Within r²SCAN, SrPbBr3Cl (Pmm2) is found to have a mean distance from Br to its 4 nearest neighbours of 3.176 Å.